| compound | symmetry | system | theory | remark | result |
|---|---|---|---|---|---|
| amorphous oxide with a metal composition of In:Ga:Zn = 4:2:3 | - | O atom (bonded to 2 In and 2 Zn; 3.18 Å from the defect) at an O vacancy with one H 2.2 Å away (charge -1; as H on metal; the missing O was bonded to 2 In and 2 Ga; the metals nearest to the vacant site are In at 1.5 Å, Zn at 1.7 Å, In at 2.3 Å, Ga at 2.8 Å and Ga at 3.7 Å) | DFT-r2SCAN | such values missed their lab check; a learned potential made the glass; metals trap two of the electrons, and in HSE06 such forms are almost never as stable as charge +1 | quadrupole coupling C_Q of ¹⁷O 1.15 MHz; field-gradient asymmetry η 0.45 |
| MgZnO2 | Pmc21 | Ru on Mg's site, an ordered alloy | r2SCAN with HSE06 band edges | - | highest stable charge 3 e; lowest stable charge 0.00 e |